At the DFT (PBE) level, orthorhombic O4TaTi (space group Cmmm) shows a density of states within about 0.2 eV of the Fermi level of 0.519 states/eV per atom, a spin polarisation near the Fermi level of 59.08 % and a largest spin moment on one atom of 0.401 μB. According to DFT (PBE), orthorhombic ordered Sn0.25Si0.75O2 (space group Fmm2) (under an applied pressure of 2 GPa) has an electron effective mass of 0.88 electron masses.